First-principles data

[DFT (r2SCAN)] Mn2VAl (Fm-3m): free-carrier plasma frequency = 4.26 eV, rms electron group velocity at EF = 4.75 ×10⁵ m/s, ρλ = 14.2 ×10⁻¹⁶ Ω m², spin polarization P of the electric current = 77 %
[r2SCAN+U] VB2O4 (C2/c): Pugh ratio (K/G) = 1.54, vl = 9.68 km/s, transverse speed of sound = 5.71 km/s, Debye-averaged speed of sound = 6.33 km/s, θ_Debye = 941 K, κph,min = 2.9 W m-1 K-1
[DFT (r2SCAN)] ScFePd6 (Fm-3m, #225): ħω_p (intraband, unscreened) = 4.54 eV, lowest bulk plasmon energy = 8.85 eV, fraction of incident sunlight absorbed by an opaque specimen = 40 %, luminous transmittance of a 10 nm thick film = 15 %, mean imaginary part of the interband dielectric function from 800 to 2500 nm = 34
[r2SCAN+rVV10] 6H-PbI2: Pb–I nearest-neighbor distance = 3.24 Å